DFT results

With HSE, we obtain for CuHS (P2/c) a theoretical smallest direct band-gap energy Eg,dir of 3.01 eV.
With HSE, we obtain for CdIBr (Pmmn, no. 59) a theoretical smallest direct band-gap energy Eg,dir of 2.99 eV.
Calculations on Pb2Sr2BrCl7 (Pm, no. 6) with HSE yield a theoretical smallest direct band-gap energy Eg,dir of 4.77 eV.
In experiments on Sc2Te3 (phase not stated), the density is 5.29 g/cm³. With HSE, we obtain for scandium sesquitelluride (Sc2Te3) (Fddd, no. 70) a theoretical smallest direct band-gap energy Eg,dir of 0.69 eV, a D_calc of 5.20 g/cm^3 and an energy above the convex hull of competing phases of -64 meV/atom.